Computed values

amorphous Al2O3 surface bearing 7.2 OH groups per nm², MoCl5 adsorbed on a full inhibitor layer of benzoic acid (bound by PhCOOH + OH* → C7H5O2* + H2O; 4.5 per nm²), less one molecule per cell,, 1.11 nm² supercell by r2SCAN+rVV10 (remark: one patch of a glass that a learned potential made; the slab has a lower form) -> shortest chlorine–carbon distance, from the molecule to an inhibitor 3.22 Å, height of the precursor Mo atom above the topmost heavy atom of the undisturbed layer 0.7 Å, Q_Bader(adsorbate) -0.08 e